Computed values

SCAN gives AlGa<sub>2</sub>Ir<sub>3</sub> (P4/mmm) (under biaxial strain of +1.5% in the (001) plane, other dimensions fixed) (remark: doubtful: the average over energy may be far from the value at the Fermi level itself, and can even change the other way) a near-Fermi-level density of states (DOS, window half-width ≈ 0.2 eV) of 0.433 states/eV per atom.
r²SCAN+rVV10 gives MoSTe (C2/m) a near-Fermi-level density of states (DOS, window half-width ≈ 0.2 eV) of 0.331 states/eV per atom.